compound, symmetry, functional, result
MnNa5O4, Pmn21, r2SCAN+U shifted to the HSE06 gap, refractive index in the long-wavelength limit 1.73; ε_inf 2.98; index of refraction n for 589 nm light 1.79; zero-frequency electronic birefringence Δn(0) 0.063; Δn(589 nm) 0.078; Abbe number Vd 12
Zn6AgIrBa2, Fm-3m, r²SCAN, partial DOS of Ba 5d states at EF per eV and Ba atom 1.05; partial DOS of Ir 5d states at EF per eV and Ir atom 0.38; partial DOS of Ag 4d states at EF per eV and Ag atom 0.027; partial DOS of Zn 3d states at EF per eV and Zn atom 0.006